Relaxed structures from a DFT study of Fe on Ge's site at the Lomer edge dislocation in Ge (Fd-3m)

They can include metastable forms and reference structures, such as a clean host or a free molecule. Learned potentials proposed many of the starting structures, and made any amorphous part.

The defect in the dipole's cell (FeGe559, net moment 2 μB), relaxed in r2SCAN:
560
Lattice="19.962 -20.1924 -2.0262 19.9653 20.1924 1.9898 0 0 16.0607" pbc="T T T"
Ge 12.619 -12.224 -0.107
Ge 20.046 -18.035 -0.016
Ge 18.164 -16.551 -0.014
Ge 22.152 -16.591 -0.02
Ge 20.485 -12.271 -0.02
Ge 24.5 -12.267 -0.024
Ge 16.584 -12.212 -0.013
Ge 14.61 -10.837 -0.044
Ge 18.556 -10.793 -0.015
Ge 22.496 -10.818 -0.023
Ge 26.569 -10.84 -0.026
Ge 8.652 -6.783 -0.008
Ge 12.641 -6.784 -0.014
Ge 16.511 -6.624 -0.015
Ge 20.393 -6.491 -0.02
Ge 24.43 -6.44 -0.025
Ge 28.561 -6.293 -0.028
Ge 32.663 -6.293 -0.03
Ge 10.647 -5.482 -0.009
Ge 6.79 -5.272 -0.008
Ge 14.504 -5.275 -0.012
Ge 18.347 -5.068 -0.017
Ge 22.333 -5.03 -0.021
Ge 26.404 -4.939 -0.026
Ge 34.819 -4.94 -0.032
Ge 30.611 -4.757 -0.029
Ge 9.402 -1.314 -0.008
Ge 11.894 -1.315 -0.009
Ge 5.641 -0.824 -0.003
Ge 15.653 -0.824 -0.015
Ge 1.611 -0.746 -0.002
Ge 19.684 -0.748 -0.018
Ge 23.724 -0.691 -0.022
Ge 37.5 -0.687 -0.034
Ge 27.826 -0.505 -0.03
Ge 33.402 -0.525 -0.032
Ge 30.751 4.606 1.607
Ge 32.31 2.748 1.936
Ge 28.649 8.017 1.937
Ge 19.69 -19.444 1.992
Ge 22.336 -15.155 1.988
Ge 18.355 -15.13 1.992
Ge 20.395 -13.697 1.989
Ge 24.427 -13.735 1.984
Ge 16.517 -13.58 1.996
Ge 10.65 -9.458 1.984
Ge 14.635 -9.474 1.967
Ge 18.557 -9.4 1.991
Ge 22.499 -9.363 1.984
Ge 26.572 -9.334 1.982
Ge 30.61 -9.324 1.979
Ge 8.644 -8.122 1.993
Ge 12.653 -8.121 1.99
Ge 16.563 -8.013 1.98
Ge 20.485 -7.918 1.989
Ge 24.501 -7.91 1.983
Ge 28.584 -7.814 1.98
Ge 10.647 -4.18 1.998
Ge 6.875 -3.909 1.999
Ge 14.421 -3.912 1.995
Ge 18.168 -3.647 1.989
Ge 22.154 -3.597 1.986
Ge 26.276 -3.469 1.977
Ge 34.952 -3.476 1.976
Ge 30.617 -3.215 1.975
Ge 8.876 -2.603 1.999
Ge 12.419 -2.606 1.998
Ge 5.198 -2.223 2.004
Ge 16.096 -2.224 1.992
Ge 20.044 -2.159 1.99
Ge 24.069 -2.105 1.986
Ge 37.154 -2.103 1.974
Ge 28.25 -1.935 1.973
Ge 32.982 -1.942 1.973
Ge 8.277 1.97 2.003
Ge 13.018 1.969 1.996
Ge 4.107 2.112 2.006
Ge 17.19 2.111 1.992
Ge 21.219 2.155 1.989
Ge 25.184 2.21 1.985
Ge 36.058 2.215 1.983
Ge 28.971 2.74 1.954
Ge 10.645 3.241 1.999
Ge 6.305 3.497 2.002
Ge 14.988 3.496 1.996
Ge 19.107 3.601 1.992
Ge 23.104 3.64 1.995
Ge 26.841 3.923 1.973
Ge 34.399 3.913 1.975
Ge 8.621 7.834 1.999
Ge 12.672 7.833 1.997
Ge 16.754 7.925 1.993
Ge 20.769 7.922 1.989
Ge 24.667 8 2.007
Ge 10.646 9.344 1.998
Ge 14.685 9.352 1.995
Ge 18.756 9.374 1.992
Ge 22.69 9.412 1.99
Ge 26.639 9.374 1.952
Ge 30.633 9.384 1.969
Ge 24.746 13.575 1.983
Ge 20.864 13.704 1.99
Ge 16.83 13.751 1.994
Ge 22.908 15.129 1.987
Ge 18.923 15.165 1.99
Ge 31.877 1.408 3.944
Ge 30.619 5.43 3.903
Ge 20.053 -18.034 3.998
Ge 22.158 -16.589 3.995
Ge 18.176 -16.547 3.999
Ge 20.493 -12.268 3.997
Ge 24.504 -12.266 3.992
Ge 16.591 -12.209 4.001
Ge 12.661 -12.092 4.008
Ge 10.652 -10.766 4.01
Ge 14.66 -10.77 4.003
Ge 18.562 -10.792 4
Ge 22.502 -10.815 3.993
Ge 26.571 -10.839 3.99
Ge 8.652 -6.787 4.002
Ge 12.643 -6.786 3.998
Ge 16.507 -6.632 3.992
Ge 20.393 -6.492 3.995
Ge 24.431 -6.438 3.988
Ge 28.562 -6.291 3.987
Ge 32.662 -6.292 3.984
Ge 10.647 -5.486 4.003
Ge 6.791 -5.275 4.005
Ge 14.505 -5.276 4.001
Ge 18.344 -5.073 3.993
Ge 22.333 -5.03 3.994
Ge 26.405 -4.937 3.986
Ge 34.82 -4.941 3.982
Ge 30.611 -4.754 3.984
Ge 9.401 -1.318 4.008
Ge 11.894 -1.319 4.008
Ge 5.641 -0.826 4.013
Ge 15.651 -0.828 4.001
Ge 19.681 -0.753 3.999
Ge 1.611 -0.749 4.015
Ge 23.726 -0.689 3.994
Ge 37.499 -0.689 3.984
Ge 27.847 -0.487 3.957
Ge 33.379 -0.499 3.963
Ge 7.869 0.551 4.011
Ge 13.423 0.551 4.004
Ge 3.766 0.692 4.014
Ge 17.526 0.691 4
Ge 21.566 0.745 3.998
Ge 25.602 0.829 3.997
Ge 35.626 0.828 3.987
Ge 29.397 1.393 3.979
Ge 10.647 4.779 4.006
Ge 6.438 4.961 4.009
Ge 14.856 4.96 4.002
Ge 18.921 5.037 3.998
Ge 22.902 5.061 3.997
Ge 26.769 5.29 3.985
Ge 34.463 5.284 3.979
Ge 8.595 6.314 4.007
Ge 12.697 6.313 4.004
Ge 16.828 6.457 4.001
Ge 20.861 6.495 3.998
Ge 24.74 6.608 3.997
Ge 28.651 6.771 3.995
Ge 32.586 6.785 3.985
Ge 26.621 10.729 3.969
Ge 18.758 10.828 4
Ge 22.697 10.801 3.998
Ge 14.686 10.858 4.003
Ge 24.691 12.187 3.978
Ge 16.755 12.282 4.001
Ge 20.768 12.279 3.997
Ge 12.673 12.378 4.004
Ge 23.091 16.549 3.995
Ge 19.106 16.597 3.999
Ge 21.213 18.036 3.995
Ge 19.692 -19.445 6.004
Ge 22.338 -15.154 6.003
Ge 18.359 -15.128 6.007
Ge 20.398 -13.696 6.004
Ge 24.428 -13.734 5.999
Ge 16.523 -13.575 6.011
Ge 10.649 -9.429 6.015
Ge 14.66 -9.433 6.015
Ge 18.561 -9.399 6.009
Ge 22.504 -9.36 6.001
Ge 26.574 -9.332 5.997
Ge 30.61 -9.323 5.994
Ge 8.636 -8.107 6.017
Ge 12.659 -8.106 6.013
Ge 16.584 -7.987 6.013
Ge 20.488 -7.918 6.005
Ge 24.506 -7.905 5.999
Ge 28.585 -7.811 5.996
Ge 10.647 -4.187 6.015
Ge 6.876 -3.917 6.016
Ge 14.42 -3.918 6.013
Ge 18.161 -3.66 6.007
Ge 22.154 -3.597 6.001
Ge 26.281 -3.461 5.984
Ge 34.947 -3.468 5.984
Ge 30.617 -3.211 5.989
Ge 8.877 -2.609 6.015
Ge 12.418 -2.611 6.014
Ge 5.2 -2.228 6.019
Ge 16.094 -2.228 6.009
Ge 20.039 -2.167 6.006
Ge 24.068 -2.104 6.001
Ge 37.155 -2.104 5.989
Ge 28.256 -1.924 5.978
Ge 32.976 -1.931 5.977
Ge 8.278 1.97 6.017
Ge 13.016 1.969 6.01
Ge 4.11 2.112 6.021
Ge 17.184 2.111 6.006
Ge 21.204 2.156 6.003
Ge 25.16 2.23 6
Ge 36.064 2.232 5.991
Ge 28.843 2.636 6.003
Ge 32.392 2.626 5.996
Ge 10.646 3.241 6.013
Ge 6.307 3.497 6.017
Ge 14.985 3.496 6.01
Ge 19.098 3.602 6.006
Ge 23.081 3.642 6.004
Ge 26.831 3.92 5.99
Ge 34.395 3.926 5.989
Ge 30.621 4.198 5.97
Ge 8.623 7.835 6.015
Ge 12.673 7.834 6.012
Ge 16.754 7.926 6.008
Ge 20.767 7.925 6.004
Ge 24.671 7.985 6
Ge 28.607 8.102 5.998
Ge 10.647 9.345 6.013
Ge 14.685 9.352 6.01
Ge 18.755 9.376 6.008
Ge 22.697 9.402 6.001
Ge 26.603 9.42 5.997
Ge 24.751 13.566 5.989
Ge 20.864 13.704 6.006
Ge 16.831 13.751 6.009
Ge 22.912 15.122 5.996
Ge 18.924 15.164 6.006
Ge 20.052 -18.035 8.012
Ge 22.157 -16.59 8.009
Ge 18.175 -16.548 8.012
Ge 20.491 -12.268 8.013
Ge 24.503 -12.266 8.007
Ge 16.588 -12.21 8.021
Ge 12.656 -12.096 8.033
Ge 10.65 -10.766 8.021
Ge 14.656 -10.773 8.027
Ge 18.56 -10.792 8.016
Ge 22.501 -10.815 8.009
Ge 26.571 -10.839 8.005
Ge 8.652 -6.788 8.032
Ge 12.642 -6.787 8.029
Ge 16.505 -6.635 8.034
Ge 20.393 -6.492 8.012
Ge 24.436 -6.43 8.005
Ge 28.563 -6.287 8.003
Ge 32.661 -6.288 8
Ge 10.646 -5.486 8.027
Ge 6.791 -5.275 8.028
Ge 14.504 -5.277 8.025
Ge 18.343 -5.075 8.023
Ge 22.333 -5.03 8.01
Ge 26.412 -4.924 8.003
Ge 34.812 -4.928 7.999
Ge 30.611 -4.75 8.001
Ge 9.401 -1.318 8.021
Ge 11.893 -1.319 8.021
Ge 5.641 -0.826 8.027
Ge 15.651 -0.827 8.015
Ge 19.681 -0.752 8.012
Ge 1.613 -0.75 8.028
Ge 23.727 -0.686 8.008
Ge 37.497 -0.684 7.996
Ge 27.835 -0.534 8.001
Ge 33.394 -0.536 7.999
Ge 7.87 0.551 8.024
Ge 13.423 0.551 8.017
Ge 3.767 0.692 8.028
Ge 17.525 0.692 8.013
Ge 21.564 0.745 8.009
Ge 25.603 0.832 8.006
Ge 35.623 0.836 7.997
Ge 29.372 1.326 7.997
Ge 31.865 1.331 8
Ge 10.647 4.779 8.021
Ge 6.439 4.961 8.024
Ge 14.855 4.96 8.017
Ge 18.918 5.038 8.013
Ge 22.899 5.063 8.009
Ge 26.747 5.277 8.002
Ge 34.479 5.275 8.003
Ge 30.618 5.484 7.999
Ge 8.596 6.314 8.022
Ge 12.697 6.313 8.019
Ge 16.826 6.457 8.016
Ge 20.859 6.496 8.012
Ge 24.734 6.615 8.006
Ge 28.619 6.775 8.003
Ge 32.612 6.779 8.009
Ge 18.755 10.831 8.016
Ge 22.698 10.796 8.008
Ge 26.598 10.763 8.005
Ge 14.685 10.859 8.018
Ge 24.674 12.209 8.006
Ge 16.752 12.285 8.018
Ge 20.768 12.275 8.012
Ge 12.672 12.381 8.019
Ge 23.096 16.538 8.01
Ge 19.106 16.597 8.015
Ge 21.218 18.03 8.01
Ge 19.688 -19.442 10.02
Ge 22.335 -15.155 10.018
Ge 18.351 -15.131 10.021
Ge 20.392 -13.698 10.019
Ge 24.425 -13.735 10.014
Ge 16.512 -13.582 10.025
Ge 10.649 -9.461 10.048
Ge 18.555 -9.401 10.026
Ge 22.5 -9.361 10.016
Ge 26.572 -9.332 10.012
Ge 30.61 -9.323 10.009
Ge 8.643 -8.124 10.041
Ge 12.652 -8.123 10.037
Ge 16.558 -8.018 10.046
Ge 20.483 -7.918 10.021
Ge 24.503 -7.905 10.013
Ge 28.584 -7.811 10.01
Ge 10.647 -4.179 10.031
Ge 6.875 -3.909 10.033
Ge 14.421 -3.911 10.03
Ge 18.168 -3.647 10.024
Ge 22.155 -3.596 10.016
Ge 26.281 -3.463 10.019
Ge 34.946 -3.467 10.014
Ge 30.617 -3.212 10.012
Ge 8.876 -2.603 10.03
Ge 12.419 -2.605 10.03
Ge 5.198 -2.222 10.035
Ge 16.095 -2.223 10.025
Ge 20.044 -2.158 10.021
Ge 24.069 -2.105 10.015
Ge 37.153 -2.103 10.002
Ge 28.255 -1.929 10.024
Ge 32.975 -1.93 10.02
Ge 8.278 1.97 10.032
Ge 13.015 1.969 10.025
Ge 4.11 2.112 10.036
Ge 17.183 2.111 10.021
Ge 21.203 2.155 10.016
Ge 25.159 2.229 10.013
Ge 36.062 2.232 10.006
Ge 28.839 2.63 9.993
Ge 32.388 2.624 10.007
Ge 10.645 3.242 10.028
Ge 6.307 3.497 10.031
Ge 14.985 3.496 10.025
Ge 19.098 3.602 10.02
Ge 23.08 3.642 10.015
Ge 26.83 3.919 10.012
Ge 34.392 3.924 10.015
Ge 30.614 4.194 10.025
Ge 8.622 7.835 10.03
Ge 12.672 7.834 10.027
Ge 16.753 7.926 10.024
Ge 20.766 7.925 10.018
Ge 24.669 7.985 10.013
Ge 28.605 8.103 10.007
Ge 10.646 9.345 10.028
Ge 14.684 9.353 10.025
Ge 18.754 9.376 10.022
Ge 22.696 9.402 10.016
Ge 26.6 9.422 10.014
Ge 24.75 13.568 10.024
Ge 20.863 13.704 10.019
Ge 16.825 13.759 10.024
Ge 22.911 15.124 10.023
Ge 18.924 15.164 10.021
Ge 14.628 -9.483 10.066
Ge 20.041 -18.033 12.029
Ge 18.157 -16.55 12.026
Ge 22.149 -16.59 12.025
Ge 20.482 -12.272 12.028
Ge 24.499 -12.267 12.022
Ge 16.579 -12.215 12.034
Ge 18.552 -10.794 12.031
Ge 22.495 -10.818 12.023
Ge 26.568 -10.84 12.02
Ge 8.652 -6.783 12.042
Ge 12.641 -6.784 12.039
Ge 16.511 -6.623 12.037
Ge 20.393 -6.491 12.027
Ge 24.431 -6.439 12.022
Ge 28.562 -6.292 12.019
Ge 32.662 -6.292 12.016
Ge 10.647 -5.481 12.038
Ge 6.79 -5.272 12.04
Ge 14.503 -5.275 12.037
Ge 18.348 -5.067 12.031
Ge 22.333 -5.03 12.024
Ge 26.405 -4.938 12.021
Ge 34.819 -4.941 12.014
Ge 30.611 -4.754 12.017
Ge 9.401 -1.314 12.038
Ge 11.893 -1.315 12.037
Ge 5.641 -0.823 12.043
Ge 15.652 -0.824 12.031
Ge 1.61 -0.746 12.045
Ge 19.684 -0.749 12.029
Ge 23.726 -0.689 12.022
Ge 37.497 -0.687 12.009
Ge 27.846 -0.497 12.042
Ge 33.378 -0.498 12.034
Ge 7.869 0.554 12.04
Ge 13.424 0.554 12.033
Ge 3.765 0.694 12.044
Ge 17.527 0.693 12.029
Ge 21.568 0.747 12.023
Ge 25.604 0.826 12.014
Ge 35.623 0.83 12.009
Ge 29.388 1.382 12.016
Ge 10.646 4.779 12.036
Ge 6.437 4.961 12.04
Ge 14.855 4.96 12.033
Ge 18.919 5.037 12.028
Ge 22.899 5.06 12.022
Ge 26.764 5.29 12.017
Ge 34.458 5.281 12.025
Ge 8.594 6.314 12.037
Ge 12.697 6.313 12.034
Ge 16.827 6.456 12.031
Ge 20.859 6.495 12.026
Ge 24.736 6.608 12.015
Ge 28.644 6.774 12.008
Ge 32.575 6.774 12.035
Ge 26.617 10.73 12.042
Ge 18.755 10.83 12.029
Ge 22.695 10.802 12.019
Ge 14.685 10.86 12.032
Ge 24.689 12.189 12.034
Ge 16.753 12.285 12.03
Ge 20.766 12.28 12.025
Ge 12.672 12.381 12.033
Ge 23.09 16.549 12.027
Ge 19.105 16.598 12.029
Ge 21.213 18.037 12.026
Ge 14.595 -10.853 12.079
Ge 31.868 1.403 12.056
Ge 30.604 5.422 12.091
Ge 12.597 -12.246 12.157
Ge 19.689 -19.443 14.036
Ge 22.324 -15.156 14.033
Ge 18.326 -15.136 14.037
Ge 20.376 -13.702 14.034
Ge 24.419 -13.736 14.03
Ge 16.492 -13.573 14.042
Ge 10.646 -9.454 14.046
Ge 14.648 -9.456 14.042
Ge 18.558 -9.401 14.038
Ge 22.5 -9.363 14.031
Ge 26.572 -9.334 14.027
Ge 30.61 -9.324 14.024
Ge 8.643 -8.116 14.047
Ge 12.652 -8.12 14.043
Ge 16.573 -8 14.04
Ge 20.485 -7.919 14.034
Ge 24.502 -7.91 14.029
Ge 28.584 -7.814 14.025
Ge 10.647 -4.179 14.045
Ge 6.875 -3.909 14.047
Ge 14.42 -3.911 14.043
Ge 18.168 -3.647 14.037
Ge 22.154 -3.597 14.031
Ge 26.276 -3.471 14.029
Ge 34.951 -3.476 14.022
Ge 30.617 -3.216 14.026
Ge 8.876 -2.602 14.045
Ge 12.419 -2.605 14.044
Ge 5.198 -2.222 14.05
Ge 16.095 -2.223 14.039
Ge 20.044 -2.158 14.036
Ge 24.069 -2.105 14.03
Ge 37.154 -2.103 14.018
Ge 28.249 -1.938 14.032
Ge 32.981 -1.942 14.023
Ge 8.276 1.971 14.048
Ge 13.018 1.97 14.041
Ge 17.191 2.112 14.037
Ge 21.22 2.156 14.032
Ge 25.185 2.209 14.025
Ge 36.049 2.219 14.016
Ge 28.976 2.745 14.032
Ge 10.645 3.242 14.044
Ge 6.304 3.497 14.047
Ge 14.988 3.496 14.04
Ge 19.108 3.601 14.035
Ge 23.105 3.64 14.026
Ge 26.842 3.92 14.026
Ge 34.386 3.917 14.032
Ge 8.62 7.834 14.045
Ge 12.671 7.834 14.042
Ge 16.753 7.925 14.038
Ge 20.766 7.923 14.033
Ge 24.662 7.999 14.007
Ge 10.645 9.345 14.043
Ge 14.683 9.353 14.04
Ge 18.754 9.376 14.037
Ge 22.687 9.413 14.026
Ge 30.626 9.38 14.044
Ge 24.746 13.575 14.031
Ge 20.863 13.704 14.035
Ge 16.83 13.751 14.039
Ge 22.908 15.129 14.033
Ge 18.923 15.165 14.036
Ge 4.105 2.113 14.052
Ge 32.298 2.746 14.066
Ge 28.638 8.019 14.068
Ge 26.632 9.377 14.057
Ge 30.723 4.592 14.382
Ge 13.425 0.553 16.049
Ge 17.528 0.693 16.044
Ge 21.57 0.748 16.041
Ge 25.601 0.825 16.036
Ge 35.627 0.83 16.028
Ge 29.418 1.335 16.024
Ge 31.901 1.366 16.032
Fe 28.912 4.214 16.048
Ge 14.854 4.959 16.048
Ge 18.916 5.034 16.043
Ge 22.887 5.042 16.04
Ge 26.626 5.299 16.028
Ge 34.442 5.276 16.036
Ge 12.695 6.313 16.05
Ge 16.825 6.456 16.046
Ge 20.854 6.494 16.042
Ge 28.753 6.573 16.03
Ge 24.651 6.676 16.038
Ge 18.756 10.829 16.045
Ge 22.697 10.799 16.039
Ge 26.607 10.751 16.036
Ge 14.686 10.858 16.048
Ge 24.679 12.201 16.037
Ge 16.754 12.282 16.047
Ge 20.767 12.278 16.042
Ge 12.672 12.378 16.049
Ge 23.091 16.548 16.041
Ge 19.105 16.598 16.044
Ge 21.214 18.037 16.041
Ge 7.869 0.554 16.055
Ge 3.765 0.693 16.059
Ge 10.645 4.779 16.052
Ge 6.433 4.961 16.055
Ge 8.592 6.314 16.052
Ge 32.277 6.366 16.066
